Computed values

compound & symmetry & method & remark & result \\
\hline
MgZrO$_{3}$ & R3c & optB88-vdW & doubtful & hole mass (harmonic mean over directions) 2.931 m_e \\
Ti$_{4}$Mn$_{3}$Rh & P4/mmm & DFT-PBEsol & - & formation energy -0.5 eV/atom \\